Formula  Case  Functional  Remark  ΔE_seg (reference: same defect in bulk RuAl, negative = segregation favored) [eV]
diffusion of the interstitial C along the coincidence interface of RuAl(110) with N-terminated TiN(111)  13:21 coincidence cell, rotation angle 11.3°, TiN strained by 1.7% and -1.2%  DFT-r2SCAN  this method missed its lab check; an idealized interface  -0.27